DFT results

At the CCSD(T)//ωB97X-D3(BJ) level, the reaction Mo(CO)(PH₃)(g) + e⁻ → Mo(CO)⁺(g) + PH₃(g) + 2e⁻ (remark: not checked against measurements; some of this molecule's thresholds have a large triples correction; a ground state's spin is unsure; the neutral has a lower form) shows a thermochemical threshold at 0 K of 7.46 eV.

According to r²SCAN-D4//ωB97X-D3(BJ), the gas-phase dissociative ionization e⁻ + AlMe2(AsH3) → AlMe(AsH3)⁺ + CH3 + 2 e⁻ (remark: not checked against measurements) has a thermochemical threshold at 0 K of 8.74 eV.

According to r²SCAN-D4//ωB97X-D3(BJ), the gas-phase dissociative electron attachment e⁻ + La(iPr-fmd) → La + iPr-fmd⁻ (iPr-fmd: N,N'-diisopropylformamidinato) (remark: not checked against measurements; a ground state's spin is unsure; an atom's spin-orbit lowering may be too small) has a thermochemical threshold at 0 K of 2.06 eV.

According to B2GP-PLYP-D3(BJ)//ωB97X-D3(BJ), the gas-phase dissociative electron attachment e⁻ + BHMeCl → BHCl + CH3⁻ (remark: not checked against measurements) has a thermochemical threshold at 0 K of 4.47 eV.

At the B2GP-PLYP-D3(BJ)//ωB97X-D3(BJ) level, the gas-phase dissociative ionization e⁻ + HNsBu2 → NsBu2 + H⁺ + 2 e⁻ (parent molecule: di-sec-butylamine) (remark: this method's mean absolute error is over its lab check's limit) shows a thermochemical threshold at 0 K of 17.41 eV.

According to B2GP-PLYP-D3(BJ)//ωB97X-D3(BJ), the gas-phase dissociative electron attachment e⁻ + GaMe(tBu) → Ga(tBu) + CH3⁻ (remark: not checked against measurements) has a thermochemical threshold at 0 K of 1.48 eV.

At the B2GP-PLYP-D3(BJ)//ωB97X-D3(BJ) level, the gas-phase ion-pair formation e⁻ + InCl2(OEt) → InCl2⁻ + OEt⁺ (rearranged) + e⁻ (remark: not checked against measurements) shows a thermochemical threshold at 0 K of 5.87 eV.

At the r²SCAN-D4//ωB97X-D3(BJ) level, the ionizing electron–Sn(SiCl₃)Cl₃ collision producing SnCl₃ + SiCl₃⁺ + 2e in the gas phase (remark: not checked against measurements) shows a thermochemical threshold at 0 K of 10.32 eV.

According to ωB97M-V//ωB97X-D3(BJ), the gas-phase ion-pair formation e⁻ + MoCl3(NMe2) → MoCl2(NMe2)⁺ + Cl⁻ + e⁻ (remark: not checked against measurements) has a thermochemical threshold at 0 K of 7.52 eV.

According to r²SCAN-D4//ωB97X-D3(BJ), the gas-phase dissociative electron attachment e⁻ + Sn(NHMe)(NEtMe) → Sn(NHMe)⁻ + NEtMe (remark: not checked against measurements) has a thermochemical threshold at 0 K of 1.75 eV.

According to ωB97M-V//ωB97X-D3(BJ), the gas-phase dissociative electron attachment e⁻ + GeMe(vinyl) → Ge(vinyl) + CH3⁻ (remark: not checked against measurements) has a thermochemical threshold at 0 K of 2.73 eV.

According to ωB97M-V//ωB97X-D3(BJ), the ionizing electron–RuF(OH) collision producing RuF + OH⁺ + 2e in the gas phase (remark: not checked against measurements) has a thermochemical threshold at 0 K of 16.91 eV.

According to PBE0-D3(BJ)//ωB97X-D3(BJ), the gas-phase dissociative ionization e⁻ + HfCl2(NMe2)2 → HfCl2(NMe2)⁺ + NMe2 + 2 e⁻ (remark: not checked against measurements) has a thermochemical threshold at 0 K of 10.81 eV.

At the ωB97M-V//ωB97X-D3(BJ) level, the gas-phase dissociative electron attachment e⁻ + CoCl2(NCMe) → CoCl(NCMe)⁻ (rearranged) + Cl (NCMe: acetonitrile) (remark: not checked against measurements; a ground state's spin is unsure) shows a thermochemical threshold at 0 K of 2.76 eV.

At the r²SCAN-D4//ωB97X-D3(BJ) level, the gas-phase dissociative electron attachment e⁻ + TaCl3(OMe) → TaCl2(OMe)⁻ + Cl (remark: not checked against measurements) shows a thermochemical threshold at 0 K of 3.71 eV.

According to PBE0-D3(BJ)//ωB97X-D3(BJ), the gas-phase dissociative electron attachment e⁻ + SiF2(OiPr) → SiF2⁻ + OiPr (remark: not checked against measurements) has a thermochemical threshold at 0 K of 2.48 eV.

At the r²SCAN-D4//ωB97X-D3(BJ) level, dissociative ionization of gaseous HfFCl₂ into HfFCl + Cl⁺ + 2 e⁻ by electron impact (remark: not checked against measurements) shows a thermochemical threshold at 0 K of 18.46 eV.

According to r²SCAN-D4//ωB97X-D3(BJ), the gas-phase dissociative ionization e⁻ + Ni(EtCp)F → NiF + EtCp⁺ + 2 e⁻ (remark: not checked against measurements; an electronic state is unsure; a ground state's spin is unsure) has a thermochemical threshold at 0 K of 11.61 eV.

According to CCSD(T)//ωB97X-D3(BJ), the gas-phase dissociative ionization e⁻ + CFClI2 → CFClI + I⁺ + 2 e⁻ has a thermochemical threshold at 0 K of 12.07 eV.

At the B2GP-PLYP-D3(BJ)//ωB97X-D3(BJ) level, Br⁻ formation from gaseous AsOBr₃ by electron-induced ion-pair dissociation, leaving a rearranged AsOBr₂⁺ fragment (remark: not checked against measurements) shows a thermochemical threshold at 0 K of 7.99 eV.

According to ωB97M-V//ωB97X-D3(BJ), electron-impact dissociative attachment of GeH₂I₂ gas forming GeH₂I and I⁻ (remark: not checked against measurements) has a thermochemical threshold at 0 K of -0.31 eV.

At the PBE0-D3(BJ)//ωB97X-D3(BJ) level, the electron-induced dipolar dissociation of gaseous IrF₃Cl into F⁻ and IrF₂Cl⁺ (remark: not checked against measurements; a ground state's spin is unsure) shows a thermochemical threshold at 0 K of 10.57 eV.

According to B2GP-PLYP-D3(BJ)//ωB97X-D3(BJ), the gas-phase dissociative ionization e⁻ + Rh(Me-amd)(CO)2 → Rh(CO)2⁺ + Me-amd + 2 e⁻ (Me-amd: N,N'-dimethylacetamidinato) (remark: not checked against measurements; a ground state's spin is unsure) has a thermochemical threshold at 0 K of 12.12 eV.

According to CCSD(T)//ωB97X-D3(BJ), the gas-phase dissociative ionization e⁻ + SiI(OMe)2 → Si(OMe)2 + I⁺ + 2 e⁻ (remark: not checked against measurements) has a thermochemical threshold at 0 K of 11.46 eV.